First-principles data

With r²SCAN+rVV10, we obtain for Zn5Al (P63/mmc) a mass per unit volume of 6.80 g/cm3, an E_compound − E_competing phases of 29 meV per atom, a crystal binding energy relative to isolated atoms of 2.00 eV/atom and a density of states at the Fermi energy of 0.28 per eV per atom. With PBEsol, we obtain for Sc15VRu8OsPt7 (R3m) a mass per unit volume of 9.91 g/cm3, an E_compound − E_competing phases of 46 meV per atom and a density of states at the Fermi energy of 0.29 per eV per atom. Calculations on Gd₇Cu₁₆ZnO₃₂ (P1) with r²SCAN+U yield a mass per unit volume of 7.24 g/cm3 and an E_compound − E_competing phases of 38 meV per atom. Calculations on Cu₂CdSnPo₄ (I4̄2m) with r²SCAN+rVV10 yield a mass per unit volume of 7.56 g/cm3, an E_compound − E_competing phases of 88 meV per atom, a crystal binding energy relative to isolated atoms of 2.88 eV/atom and a density of states at the Fermi energy of 0.06 per eV per atom. Calculations on Na₃Co₇O₁₄ (Cm) with r²SCAN+U+rVV10 yield a mass per unit volume of 4.50 g/cm3 and an E_compound − E_competing phases of 20 meV per atom. Calculations on CaSbBO5 (C2/c) with r2SCAN yield a mass per unit volume of 4.85 g/cm3, an E_compound − E_competing phases of 105 meV per atom and a crystal binding energy relative to isolated atoms of 5.44 eV/atom. With r²SCAN+rVV10, we obtain for PrNiSb (F4̄3m) a mass per unit volume of 7.75 g/cm3 and an E_compound − E_competing phases of 53 meV per atom. With r²SCAN+rVV10, we obtain for (H₃O)HgF₃ (R3c) a mass per unit volume of 6.02 g/cm3, an E_compound − E_competing phases of 24 meV per atom and a crystal binding energy relative to isolated atoms of 3.11 eV/atom. Calculations on Li₄UO₅ (I4/m) with r²SCAN+rVV10 yield a mass per unit volume of 5.86 g/cm3, an E_compound − E_competing phases of -33 meV per atom and a crystal binding energy relative to isolated atoms of 5.41 eV/atom. Calculations on ZrMnAl (Cmcm) with r2SCAN yield a mass per unit volume of 5.54 g/cm3, an E_compound − E_competing phases of 25 meV per atom, a crystal binding energy relative to isolated atoms of 4.59 eV/atom and a density of states at the Fermi energy of 0.75 per eV per atom. With r2SCAN, we obtain for Co₂FeAl (P4/mmm) a mass per unit volume of 7.30 g/cm3, an E_compound − E_competing phases of 34 meV per atom and a density of states at the Fermi energy of 0.22 per eV per atom. Calculations on BaMoO₃ (P4/mmm) with r²SCAN+U yield a mass per unit volume of 6.86 g/cm3. Experiment gives BaMoO3 (perovskite type, Pm-3m) a density of 7.079 g/cm³ (X-ray cell volume). With r2SCAN, we obtain for ReAu₁₁Bi₆Sb₁₂Te₆ (P3̄) a mass per unit volume of 10.17 g/cm3, an E_compound − E_competing phases of 85 meV per atom, a crystal binding energy relative to isolated atoms of 2.88 eV/atom and a density of states at the Fermi energy of 0.41 per eV per atom. With r2SCAN, we obtain for Cu₂Al (P6₁22) a mass per unit volume of 6.93 g/cm3, an E_compound − E_competing phases of 15 meV per atom, a crystal binding energy relative to isolated atoms of 4.01 eV/atom and a density of states at the Fermi energy of 0.27 per eV per atom. Calculations on ZrTi₈Si₁₅O₄₈ (P1) with r²SCANh yield a mass per unit volume of 3.26 g/cm3 and an E_compound − E_competing phases of 52 meV per atom. Calculations on Hf₂N₂Te (P3̄m1) with r2SCAN yield a mass per unit volume of 10.41 g/cm3, an E_compound − E_competing phases of 13 meV per atom, a crystal binding energy relative to isolated atoms of 6.54 eV/atom and a density of states at the Fermi energy of 0.10 per eV per atom.